{"formula": "Al4GaSb5", "sg": "I-4m2, No. 119", "xc": "PBEsol+D3(BJ)", "theoretical energy gap [eV]": 0.92, "lab value": "Al0.8Ga0.2Sb (alloy, F-43m): band gap 1.49 eV (300 K, cast ingot, p-type 8.6e17 to 2.8e18 cm-3, optical)"}
{"formula": "Ta4Ba5O15", "sg": "P-3m1, No. 164", "case": "-0.8% uniaxial strain along [1-100]", "xc": "PET-OMat-S (machine-learned potential)", "remark": "without LO-TO splitting", "highest optical phonon frequency at Γ [cm⁻¹]": 833}
{"formula": "Ni2SrSi2N", "sg": "I4/mmm, No. 139", "xc": "r2SCAN-L", "density of states within about 0.2 eV of the Fermi energy [states/eV per atom]": 0.344}
{"formula": "PtIrNb6", "sg": "Pm-3, No. 200", "xc": "vdW-DF3-opt1", "remark": "doubtful: it includes the strain energy of another functional's geometry", "formation energy [eV/atom]": -0.42}
{"formula": "PbSc2RuO6", "sg": "R3", "xc": "SevenNet-l3i5 (machine-learned potential)", "remark": "without LO-TO splitting", "highest optical phonon frequency at Γ [cm⁻¹]": 575}
{"formula": "PdRh2Ru", "sg": "P4/mmm, No. 123", "xc": "hybrid DFT (HSE06)", "density of states within about 0.2 eV of the Fermi energy [states/eV per atom]": 0.812, "Fermi-surface average of v_F [10⁵ m/s]": 6.079}
{"formula": "MoN", "sg": "P63/mmc, No. 194", "case": "+1.2% biaxial strain in the (10-10) plane", "xc": "DFT (r2SCAN)", "lattice constant c [angstrom]": 11.53, "volumetric mass density [g/cc]": 8.995, "mean NN distance [angstrom]": 2.159, "min. Mo–1NN distance [angstrom]": 2.137, "maximum first-shell Mo–neighbour separation r_max [angstrom]": 2.232, "strain component in the direction normal to (10-10) [%]": -0.763, "lab value": "unstrained MoN (phase not stated): density 9.18 g/cm³"}
{"formula": "TiAl2", "sg": "Cmmm", "xc": "DFT (LDA)", "remark": "without LO-TO splitting", "highest optical phonon frequency at Γ [cm⁻¹]": 364}
{"formula": "LaAu2ZnGa2", "sg": "P-3m1", "xc": "DFT-PBEsol", "density of states within about 0.2 eV of the Fermi energy [states/eV per atom]": 0.466, "Hill shear modulus [GPa]": 27.63, "Hill Young's modulus E_H [GPa]": 75.70, "C11 [GPa]": 163.1, "C12 [GPa]": 91.05, "C13 [GPa]": 66.47}
{"formula": "Ge3Si2C", "sg": "P3m1, No. 156", "case": "+2.4% biaxial strain in the (11-20) plane", "xc": "DFT (r2SCAN)", "cell volume per atom [Å³/atom]": 18.8}
{"formula": "MoLiNa2F6", "sg": "Fm-3m, No. 225", "xc": "HISS", "lowest zone-center optical phonon frequency (negative if imaginary) [cm⁻¹]": -134.6}
{"formula": "Pb5SnTe6", "sg": "P-31m, No. 162", "xc": "DFT (LDA)", "remark": "doubtful: it includes the strain energy of another functional's geometry", "E_mix (ref. PbTe and SnTe, both P63/mmc) [meV/atom]": 1.897}